We ran HISS on V_O defect in the interface region of a-Al2O3 on a-SiO2 (0.5 Å into the a-SiO2 from interface 1) (remark: one site in one model; a metastable level in HSE06; the defect moves or rebonds away from this site; the same calculation in HSE06 missed its lab check) and found that its (-1/-2) charge transition level above the a-Al2O3 VBM is 4.96 eV.
When an ordered monolayer of the amine C18H39N (R-NH2 → RNH2*, R = octadecyl) on clean Ir(111) (packing density 3.93 molecules/nm², 1 per supercell) is calculated with rev-vdW-DF2, the count of tail torsion angles in the gauche state is 0 per cell, the average number of bonds anchoring the adsorbate to the surface is 1 per molecule and the bond length between the molecule's anchoring N atom and the substrate Ir is 2.18 angstrom.
When MoCl5 adsorbed on Ge(100)-(2×1), with one Cl on each dimer atom (coverage 0.78 per nm², intact) is calculated with ωB97M-V//r2SCAN+rVV10 (remark: not checked against measurements), the Ead (negative values indicate attraction to the surface) is -0.44 eV.
We ran r2SCAN+rVV10//rev-vdW-DF2 on AlI4* → AlI3* + I* on Al/Cu-terminated θ-CuAl2(101) (remark: this method puts whole depositions too far uphill) and found that its reaction energy for separately adsorbed reactants and products is -1.21 eV.
When an ordered monolayer of the thiol C12H26S (R-SH → RS* + H*, R = dodecyl, H* on a surface anion) on bare RuO2(110) is calculated with optB88-vdW on rev-vdW-DF2 geometries (remark: this kind of calculation missed its lab check; r2SCAN+rVV10's magnetism here may be an artefact; at one density or more, a packing that reacted further is lower, so the layer may not last; at one density or more, without spin, though the layer may be magnetic), the molecular areal density of lowest energy per molecule (candidates 2.55, 3.4 and 5.1) is 2.55 molecules/nm².
When the decomposition of chemisorbed or physisorbed Hf(NH)F to surface-bound HfNF and H on Hf/N-terminated HfN(100) is calculated with optB88-vdW//rev-vdW-DF2 (remark: the same calculation in rev-vdW-DF2 missed its lab check; the barrier may be too low, as DFT didn't follow the whole path), the activation barrier relative to the adsorbed reactant is 1.21 eV.
When the ligand transfer F* + TiCl4 → Cl* + TiFCl3, which hands Cl to the added Al atom (originally bonded to 5 F; already with 2 Cl in place of as many F) on α-AlF3(01-12) with one added AlF3 unit (1.92 nm² cell) is calculated with r2SCAN+rVV10, the ZPE correction to the adsorption energy before reaction is 0.04 eV.
We ran PBEsol on HSE06 geometries on the Cl_{O}-Ga_{Zr} complex in monoclinic ZrO2 (charge -1, spin 1/2, on the O site with 3 Zr at a mean 2.09 Å, about C1 symmetry, nucleus: Zr with 6 O at 2.12 to 2.29 Å and 1 Cl at 2.51 Å, with the most spin) (remark: this charge is never the stable one) and found that its spin density integrated over the atom's Voronoi cell is 0.270 electrons.
When interstitial Cr in Ta4N5 (space group I4/m) is calculated with RPBE on r2SCAN geometries (remark: not checked against measurements), the Cr defect formation energy (reference: elemental bulk Cr) is 1.72 eV.
We ran r²SCAN on an In atom (bonded to 5 O; to 6 O without the defect; 2.46 Å from the defect) at an O vacancy (charge 0; the missing O was bonded to 2 In and 1 Ga; nearest metals Ga at 1.6 Å, In at 1.8 Å, In at 2.5 Å, In at 3.3 Å and In at 3.5 Å) in amorphous In-Ga-Zn oxide (In:Ga:Zn = 4:1:1) (remark: not checked against measurements; a learned potential made the glass; with the core hole its sign may differ) and found that its ΔEB(In 1s, initial state) with respect to the pristine-film In average is 0.24 eV and its ΔEB(In 1s, initial state) with respect to the same site in the defect-free cell is 0.39 eV.
We ran HSE06 on the Si_{B}-v_{B} complex in c-BN (charge -1, spin 1/2, about Cs symmetry, nucleus: B with 4 N at 1.52 to 1.58 Å, 1.52 Å from the atom with the most spin, mean of 2 alike) (remark: in a test radical the isotropic part was over 25% off the all-electron value) and found that its isotropic ¹¹B hyperfine coupling constant is -20.6 MHz and its axial part b of the boron-11 hyperfine tensor (where A∥ = a + 2b) is 3.09 MHz.
When a Ga atom (bonded to 4 O; 3.53 Å from the defect) at an O vacancy (charge +2; the missing O was bonded to 2 Ga and 1 Zn; nearest metals Ga at 1.8 Å, Zn at 2.4 Å, Ga at 2.5 Å, Ga at 3.2 Å and Ga at 3.5 Å) in amorphous gallium-zinc oxide (5:1 Ga:Zn) is calculated with r²SCAN (remark: not checked against measurements; a learned potential made the glass; without the cell's charged background, about 0.2 eV higher per unit of positive charge; with the core hole its sign may differ), the ΔEB(Ga 1s, initial state) with respect to the pristine-film Ga average is 0.48 eV and the ΔEB(Ga 1s, initial state) with respect to the same site in the defect-free cell is -0.03 eV.
When the reaction Si-Si + CH3OH → Si-OCH3 + H-Si of one molecule with one Si-Si bond in hydrogenated a-SiC containing 42 atom % H (Si40C44H60 supercell) (reactant complex, at a typical 2.47 Å Si–Si bond, attacked Si bonded to 3 C and 1 Si, leaving Si to 3 C and 1 Si at 94°, 119° and 126° to the bond) is calculated with r2SCAN+rVV10 (remark: the glass is a bond-switching model), the Si···Si separation between the attacked centre and the departing atom is 2.51 angstrom, the internuclear distance r between the attacked silicon and the oxygen of the attacking molecule is 3.11 angstrom, the separation between the incoming molecule's O and the transferred H is 0.97 angstrom and the separation between the departing silicon and the hydrogen being transferred is 3.02 angstrom.
We ran r²SCAN on an added Sb atom in cubic TiN (space group No. 225) (on a N site, having kicked out the N atom) and found that its QTAIM atomic charge q(Sb) is -0.88 e, its local magnetic moment on Sb is 0 Bohr magnetons, its V_rel is 32.8 Å³, its nearest Sb–Ti separation is 2.42 angstrom and its nearest Sb–N separation is 2.84 angstrom.
When aluminum and tantalum co-doped tetragonal-phase ZrO2 (P42/nmc), at 6.25% and 6.25% of cation sites, respectively (εxx = εyy = -2% referred to the polar phase's (001) plane, this phase's own lowest-energy orientation, one SQS realization, Zr28Al2Ta2O64) is calculated with HSE06 on r2SCAN+rVV10 geometries (remark: the same calculation in r2SCAN+rVV10 missed its lab check), the ΔE relative to the polar Pca2_1 film is 4.7 meV per formula unit.
When GaSb (F-43m) with Se on 1.56% of the Sb sites (2.7×10²⁰ cm⁻³) (periodic array of neutral dopants, at the undoped r2SCAN+rVV10 lattice, no spin-orbit coupling) is calculated with TASK on r2SCAN geometries (remark: the same calculation in HSE06 missed its lab check), the calculated ΔEg (undoped host, same electron density, jellium background) is -0.001 eV.
When the reaction (CH3)2NNH2* → CH3N(CH2)NH2* + H* on Ru(0001) precovered with 11.8 F per nm² (1.02 nm² cell) is calculated with rev-vdW-DF2 (remark: the barrier may be too high, as the path starts above the reactants' lowest state), the C-H bond length in the transition state (breaking bond) is 1.55 angstrom, the abs(ν_imag) at the TS, rigid slab is 812 cm^-1, the net QTAIM charge on the adsorbate in the transition state is 0.45 e and the ZPE correction to the forward barrier is -0.11 eV.
When the reaction Al(CH3)2Cl* → Al(CH3)2* + Cl* on Al/Ir-terminated IrAl(110) precovered with 15.6 Ir per nm² (1.02 nm² cell) is calculated with RPBE//rev-vdW-DF2 (remark: the barrier may be far too high, as the path may not begin at the reactant's lowest pose; the clean surface's value is doubtful), the change in transition-state energy from the clean surface, with both energies relative to the gas is -0.46 eV.
We ran BEEF-vdW on rev-vdW-DF2 geometries on an ordered monolayer of the phosphonic acid C6H6F9O3P (R-PO(OH)2 → RPO3H* + H*, R = 1H,1H,2H,2H-perfluorohexyl, H* on a surface anion) on bare rutile TiO2(110) (remark: this kind of calculation missed its lab check; sensitive to the slab's thickness; at one density or more, protons moved, so the layer isn't quite the equation's product) and found that its molecular areal density of lowest energy per molecule (candidates 2.09, 2.61 and 3.49) is 2.09 molecules/nm².
When Co on La's site in hexagonal La2O3 (space group P-3m1) (charge -1, spin 3/2, about C3v symmetry, nucleus: O with 1 Co at 2.08 Å and 4 La at 2.33 to 3.24 Å, 2.08 Å from the atom with the most spin) is calculated with HSE06, the integrated p spin density inside the atomic PAW sphere is 0.042 electrons.
When an O atom (of a hydroxyl; neighbours Zn at 1.96 Å (which has 5 O), Ga at 2.10 Å (5 O), Zn at 2.40 Å (5 O); H at 0.973 Å; 0.97 Å from the defect) at interstitial H (charge +1; as a hydroxyl; nearest metals Zn at 2.4 Å, Ga at 2.7 Å, Zn at 2.8 Å, Ga at 2.8 Å and Zn at 2.9 Å) in reduced-density amorphous InGaZnO4 (ρ = 5.53 g cm⁻³) is calculated with LAK with a full core hole on r2SCAN geometries (remark: such values missed their lab check; a learned potential made the glass), the shift in the O K-edge absorption threshold with respect to the same atom without the defect is 1.41 eV and the change in oxygen K-edge X-ray absorption centroid energy from that of the same atom without the defect is 0.45 eV.
When the bimolecular gas-phase abstraction step SiH3 + Ti(CH3)Cl3 → SiH3Cl + Ti(CH3)Cl2 is calculated with ωB97M-V//ωB97X-D3(BJ) (remark: this method missed its lab check on transition metals' reaction enthalpies), the ΔH of reaction at 298 K is -73.2 kJ mol⁻¹, the Gibbs free energy change for the reaction at 100 °C and 1 bar is -81.4 kJ mol⁻¹, the Gibbs free energy change for the reaction at 200 °C and 1 bar is -82.8 kJ mol⁻¹, the Gibbs free energy change for the reaction at 300 °C and 1 bar is -84.1 kJ mol⁻¹ and the Gibbs free energy change for the reaction at 400 °C and 1 bar is -85.2 kJ mol⁻¹.
When the reaction SiF3-OAl(OH)2(H2O) + H3PO4 (aqueous Si–O cleavage, Al silicate cluster model) (3 additional explicit water molecules, 1 M etchant, associative mechanism) is calculated with ωB97M-V/SMD//B3LYP-D4 (remark: this method missed its lab check; includes the metal's uptake of water; the metal may hold too few waters; forms with a further bridge, which can be much lower, were left out), the free energy of adduct intermediate IM3 with respect to the isolated reactants at 25 °C is -25.0 kJ mol⁻¹, the fourth transition-state free energy with respect to infinitely separated reactants (hydrogen transfer, 25 °C) is 1.3 kJ mol⁻¹, the ΔG(INT4) vs. separated reactants (adduct, 25 °C) is -25.8 kJ mol⁻¹, the fifth transition-state Gibbs energy relative to separated reactants, Si–O bond breaking and H transfer at 25 °C is 8.9 kJ mol⁻¹ and the ΔG of the product complex vs. separated reactants (25 °C) is -18.6 kJ mol⁻¹.
When the Ag_{Zn}-S_{O} complex in ZnO (charge 0, spin 1/2, about C3v symmetry, nucleus: S with 3 Zn at 2.27 Å and 1 Ag at 2.32 Å, part of the defect, 2.32 Å from the atom with the most spin) is calculated with HSE06 (remark: the isotropic part lacks core polarization), the smallest-magnitude principal value of the ³³S hyperfine tensor is 14.2 MHz, the sulfur-33 hyperfine interaction principal value of second-largest magnitude is 14.2 MHz and the largest-magnitude principal component of A(³³S) is 114 MHz.
When a C atom (in C4H12NSi; bonded to 3 H and C; one of 2 alike) of reacted SiH2(NEt2)2 (split into C4H12NSi (on Si) and C4H10N (on Si)) on clean Si(100)-p(2×2) surface with asymmetric dimers (adsorbed at an areal density of 0.42/nm²) is calculated with PBEsol ΔSCF on r2SCAN+rVV10 geometries (remark: not checked against measurements; other products may be lower), the C 1s chemical shift with respect to C bonded to 3 H and C in BDEAS vapor is -0.11 eV.
We ran PBEsol ΔSCF on r2SCAN+rVV10 geometries on a Hf atom (bonded to 2 H and 12 C) of intact adsorbed HfCp2Me2 on dried amorphous SiO2, with strained, exposed Si and 1.4 free OH per nm² (coverage 0.69 per nm²) (remark: not checked against measurements; one small patch, and a learned potential made the glass; the surface is metastable, as it has a lower form; partly dissociated, with a bond stretched by over 18%; at best metastable, as a reacted form is lower; less sure for a transition metal in a compound) and found that its core-level Hf 4f7/2 binding-energy shift (relative to Hf bonded to 12 C in gaseous HfCp2Me2) is 1.80 eV.
When interstitial H in θ-Al2O3 (space group C2/m) (net spin 1 μB at charge 0 and 0 μB at charge -1) is calculated with HISS (remark: one charge is never the lowest (negative U); this method missed its lab check), the acceptor level (-/0) above Ev is 3.89 eV and the acceptor level (-/0) below Ec is 3.95 eV.
We ran LDA + Landauer transport on Co on the Al site at the Σ3 (112)[1-10] symmetric tilt GB in L1_2 Al3Sc (segregant areal density 1.22 nm^-2) (remark: the same calculation in r2SCAN missed its lab check on pure metals' clean boundaries; what a magnetic solute adds depends strongly on the functional; the functionals differ on the solute's moment; may not be converged; its magnetic state is unsure) and found that its segregation-induced change in GB specific resistance is 0.42 fΩ m², its area-normalized resistance is 2.16 fΩ m², its average electron reflection coefficient is 54.9 % and its Landauer conductance per unit area is 0.2541 ×10¹⁵ S/m².
When the Al_{Ga}-N_{i} complex in GaN (charge +2, C1 symmetry, local vibrational mode: the 8th highest of 8, in a phonon gap) is calculated with r²SCAN, the kinetic energy distribution (KED) fraction for the Al atom in the defect is 0.45, the modal KE fraction (N neighbour, 1.86 Å from defect Al) is 0.08, the modal KE fraction (N neighbour, 1.85 Å from defect Al) is 0.08, the squared amplitude of the normalized mass-weighted eigenvector on a Ga atom close to the defect is 0.08 and the polar angle θ of the displacement relative to c (defect Al) is 84 degrees.
We ran r²SCAN on a free-standing 0.45 nm diameter [110] nanowire of cubic OsAl (space group No. 221) (modeled as a periodic Al3Os2 cell of 5 atoms) and found that its fractional coordination loss 1 − ⟨Z⟩/Z_bulk of the ideal cut (neighbors within 3.12 Å) is 60 % and its share of atoms with fewer nearest neighbours than in the bulk (ideal cut) is 100 %.
We ran binary-encounter-Bethe (BEB) theory on G0W0 levels//ωB97X-D3(BJ) on gaseous Si2Br6 (name: hexabromodisilane) (remark: not checked against measurements) and found that its total EI cross section (100 eV) is 28.6 Å², its total EI cross section (200 eV) is 21.2 Å², its total EI cross section (500 eV) is 11.7 Å² and its total EI cross section (1000 eV) is 6.95 Å².
We ran r2SCAN+rVV10//rev-vdW-DF2 on the reaction CHNH* → HCN* + H* on Al-terminated Ni2Al3(10-11) (remark: not checked against measurements) and found that its reaction energy for separately adsorbed reactants and products is 0.25 eV.